Ag2 Au1 Pd1 (P4/mmm) by GGA-PBEsol -> logarithmic average phonon frequency ω_log 12.0 meV, λ⟨ω²⟩ 23 meV²
K4 S14 Ti3 (C2/c) by r2SCAN+rVV10 -> density ρ 2.54 g/cm3, decomposition energy (negative if stable) -34 meV/atom, cohesive energy (E_coh) 4.10 eV atom⁻¹
Ca1 N3 Ti2 (P-3m1) by GGA-PBEsol -> minimum eigenvalue of the electron-phonon resistivity tensor ρe-ph at 300 K 42.74 μΩ·cm, ratio of the resistivity along the least conductive direction to that along the most conductive 1.92, phonon contribution to the electrical resistivity at 77 K (Ziman formula) 3.86 μΩ·cm, phonon-limited (1/ρ)(dρ/dT) at T = 300 K 0.44 % per K, Drude scattering time τ at 300 K 6.0 fs, unscreened plasma energy ħω_p calculated with the PBEsol functional 4.01 eV
H1 Pb1 Sr1 Tl5 (P4/nmm) by r2SCAN+rVV10 -> magnetic moment 0.0 μB per atom
AlB2-type ZrB2 (P6/mmm) by r²SCAN -> density ρ 6.07 g/cm3, decomposition energy (negative if stable) -279 meV/atom, cohesive energy (E_coh) 7.09 eV atom⁻¹, DOS(EF) 0.09 per eV per atom [lab value: density = 6.085 g/cm³ (theoretical density), cohesive energy = 484.15 kcal/mol (derived from the formation enthalpy)]
Co2 Si1 Zn1 (Fm-3m) by r²SCAN -> highest magnetic moment on any atom 0.63 Bohr magnetons, saturation magnetisation μ_0M_s 0.00 T, magnitude of the spin polarization at the Fermi level 0.0 %, lowest energy among non-FM spin configurations, referenced to FM -30 meV per magnetic atom
(HF)3(NO2F) (P1) by the Bethe-Salpeter equation for an X-ray absorption spectrum (on r2SCAN's bands) -> X-ray absorption cross section at the first maximum of the nitrogen K edge from the Bethe–Salpeter equation 7.945 Mb
B2 C1 Rh2 Y1 (I4/mmm) by r²SCAN -> average volume per atom 12 Å³/atom
Hg2 Na2 Sm2 Tl3 (P-3m1) by r²SCAN (remark: 4f moments left out) -> magnetic moment 0.0 μB per atom
BaTeI (P21/c) by HSE -> calculated smallest direct gap 1.71 eV
Bi1 Te1 Th1 (I4/mmm) by GGA-PBEsol -> resistivity of a square wire of width 8 nm at 300 K 31.3 μΩ·cm
alpha-CsPbI3 (Pm-3m) by r²SCAN -> effective mass of electrons 0.22 m_e